Calculated properties

* fluorite CaF2, Au replacing Ca: HSE (remark: spin-orbit coupling matters here, and is left out; less sure for a partly filled d or f shell; the host's gap may be too narrow) (0/+) donor level above the valence band 2.87 eV, (0/+) donor level below the conduction band 6.57 eV, (-/0) acceptor level above the valence band 4.25 eV, (-/0) acceptor level below the conduction band 5.19 eV, (3-/-) transition level above the valence band 7.15 eV, (3-/-) transition level below the conduction band 2.30 eV
* extra Sb atom in hydrogenated amorphous silicon carbide (SiC:H) with 42% H, cell average, taking the minimum-energy configuration from each cell: r2SCAN+rVV10 on r2SCAN geometries (remark: not checked against measurements; the glass is a bond-switching model) (0/+) donor level above the valence band 0.63 eV, (-/0) acceptor level above the valence band 1.90 eV
* monoclinic HfO2 (space group P21/c), C on O's site next to a vacancy of O, on the O site with 3 Hf neighbours at a mean 2.08 Å and the O site with 3 Hf neighbours at a mean 2.08 Å, net spin 1 μB at charge +3 and 0 μB at charge +2, in a metastable form at charge +2: r²SCAN (remark: it has rearranged away from the named sites; one charge is never the lowest (negative U); this method missed its lab check) (2+/3+) triple donor level above the valence band 2.12 eV, (2+/3+) triple donor level below the conduction band 2.47 eV
* sinoite (Si2N2O), F replacing O next to F replacing O, charge-state-specific ground-state geometry: HSE (remark: the pair may not be bound; its two charges lie on unlike sites or axes; not checked against measurements) (0/2+) transition level above the valence band 3.29 eV, pressure coefficient of the (+2/0) transition level relative to the valence band maximum -10 meV/GPa, shift per unit pressure of the (+2/0) trap depth measured from the conduction band edge, E_C − E_T 68 meV/GPa
* ordered Mg0.5Zn0.5O (space group No. 26), Er replacing Mg, alloy with an ordered atomic arrangement: HSE06 + a hydrogenic model with r2SCAN's band mass (remark: the host's gap may be too narrow; this method missed its lab check; 4f levels left out) (0/+) donor level above the valence band 3.78 eV, (0/+) donor level below the conduction band 0.08 eV
* beta-Ga2O3, Au replacing Ga, Ga site with 6 O ligands, mean bond length 2.00 Å, net spin moment 1 μB when the charge is +1 and 0 μB when it is 0: HISS (remark: this method missed its lab check) (0/+) donor level above the valence band 2.42 eV, (0/+) donor level below the conduction band 2.97 eV
* alpha-Al2O3 (space group R-3c), Pb on Al's site, net spin 0 μB at charge +1 and 1 μB at charge 0: r²SCAN (remark: this method missed its lab check) (0/+) donor level above the valence band 3.29 eV, (0/+) donor level below the conduction band 3.86 eV
* monoclinic ZrO2 (space group No. 14), vanadium replacing Zr, spin state with total moment 2 μB for defect charge -1 and 3 μB for defect charge -2: HISS (remark: this method missed its lab check) (2-/-) double acceptor level above the valence band 4.93 eV, (2-/-) double acceptor level below the conduction band 1.20 eV
* hafnon (HfSiO4), Sb replacing Hf, spin state with total moment 1 μB for defect charge -4 and 0 μB for defect charge -5: HSE (remark: one charge is never the lowest (negative U); it has rearranged away from the named sites; an unsure charge correction) (5-/4-) transition level above the valence band 6.47 eV, (5-/4-) transition level below the conduction band 0.77 eV
* interstitial metal atom, Ag, in organosilicate low-k dielectric (SiCOH) with [CH3]/[Si] = 2/3, cell average, taking the minimum-energy configuration from each cell: PBEsol on r2SCAN geometries (remark: not checked against measurements; the glass is a bond-switching model; inside a band) (+/2+) double donor level above the valence band -1.08 eV
* C substituting for Te beside an empty Te site in the other Te sublayer of an unsupported 2H-MoTe2 monolayer: rev-vdW-DF2 (remark: such values missed their lab check) (0/+) donor level above the valence band -0.21 eV, (0/+) donor level below the conduction band 1.32 eV, (+1/0) transition level referenced to vacuum -5.29 eV, (-/0) acceptor level above the valence band 1.06 eV, (-/0) acceptor level below the conduction band 0.04 eV, (0/-1) transition level referenced to vacuum -4.02 eV
* Aurivillius-phase Ta2Bi2SrO9 (space group No. 36), Mn replacing Sr: HSE (remark: less sure for a partly filled d or f shell; an unsure finite-size correction; the carriers may be the host's own; a charge may not be stable; the host's gap is unsure; this method missed its lab check) (3+/5+) transition level above the valence band 0.30 eV, (3+/5+) transition level below the conduction band 3.45 eV
* cubic TiSrO3, Ir replacing Sr: G0W0@r2SCAN + r2SCAN relaxation energies (remark: spin-orbit coupling matters here, and is left out; less sure for a partly filled d or f shell; the host's gap is unsure; not converged with the cell's size; not checked against measurements) (-/+) transition level above the valence band 2.56 eV
* GaN, interstitial N next to Fe replacing Ga, spin state with total moment 4 μB for defect charge 0 and 3 μB for defect charge -1: HISS (remark: this method missed its lab check) (-/0) acceptor level above the valence band 2.75 eV, (-/0) acceptor level below the conduction band 1.31 eV
* 4H-SiC (space group P63mc), Si on C's site next to interstitial O, on the quasi-cubic site of C, net spin 1 μB at charge +1 and 0 μB at charge 0: DD-r2SCAN (remark: one charge is never the lowest (negative U)) (0/+) donor level above the valence band 1.25 eV, (0/+) donor level below the conduction band 2.25 eV
* BiSbTe3 (space group P2/m), Ca on Sb's site, an ordered alloy: DD-RSH-CAM + a hydrogenic model with r2SCAN's band mass (remark: an unsure finite-size correction; spin-orbit coupling matters here, and is left out; this method missed its lab check) (-/0) acceptor level above the valence band 0.00 eV, (-/0) acceptor level below the conduction band 0.47 eV